Calculated properties

Task: estimate the PBEsol ΔSCF on r2SCAN+rVV10 geometries result for a surface N atom (bonded to 2 H and Al; accepting 3 H bonds from N, donating 2 H bonds to N; level with the surface's top heavy atom; one of 9 alike) of AlN(0001) with its top Al layer fully capped by NH₂ and NH₃ in a 3:1 ratio (remark: its lab check passed, but had no case like this; the slab has an unscreened polarization field).
Answer: vacuum-referenced N 1s core-level binding energy calibrated against one experimental peak 401.56 eV